First-principles data

* Si(100)-2×1 fully covered by Cl-Si-Si-Cl dimers, one impact of a neutral 25 eV Ne atom, incident along the surface normal, on a trajectory passing 1.91 Å from the Si atom 1.2 Å below the top and 0.14 Å from the Si atom 2.5 Å below the top, substrate at 0 K, depth measured down from the topmost host atom, negative above it: r2SCAN molecular dynamics (remark: one trajectory, not a mean) distance from the projectile to its nearest atom (at 351.2 fs) 3.59 Å